compound	system	method	remark	result
diamond cubic elemental silicon	complex formed by a substitutional gallium impurity and a substitutional selenium impurity, charge 0, spin 1/2, about C3v symmetry, nucleus: Si with 4 Si at 2.35 to 2.36 Å, 3.72 Å from the atom with the most spin, mean of 6 alike	PBEsol on HSE06 geometries	probably depends on the cell's size	atomic spin population (Voronoi partitioning) 0.013 electrons
V_O + 2H defect close to the interface of SiO₂ on the polar faces of GaN	2.5 Å into amorphous SiO₂ from interface 1 (Ga face, (0001), of GaN)	DFT-HSE06	one site in one model; not checked against measurements	total detachment energy of 2 H to free atoms at unchanged charge state 0 5.05 eV; binding energy vs. 2 free H atoms (bound if > 0), Fermi energy at the conduction-band minimum of GaN 5.05 eV
the aqueous cleavage of the Ti-N bond of Ti(OOH)(OH)2-NHTi(OH)3 (a cluster model of titanium nitride in peroxide) by HF2⁻	3 further explicit waters, etchant at 1 mol/L, a path on which the metal first binds the new group	PBE0-D3(BJ)/SMD//B3LYP-D4	this method missed its lab check; the change with temperature is unreliable; a structure keeps a stray imaginary mode; rough, as its top isn't a saddle; the metal has fewer neighbors than in many solids, so may react far more easily than its film; the metal may hold too few waters; ωB97M-V's barriers on metals are below measured ones; forms with a further bridge, which can be much lower, were left out	per-bond log10 TST rate (rate in s⁻¹) for 1 M etchant at T = 80 °C 8.6
second TS of aqueous Sc–O bond scission by the HF/H₃O⁺ pair in ScCl₂(H₂O)-OSc(OH)₂(H₂O) (a molecular model of Sc₂O₃)	3 further explicit waters, etchant at 1 mol/L, its parts already together, a path on which the metal first binds the new group; at this point: Sc-O breaks	B3LYP-D4/C-PCM	-	interatomic distance r(Sc-O) for the bond to the departing group 2.922 Å; absolute value of the imaginary frequency 97 cm-1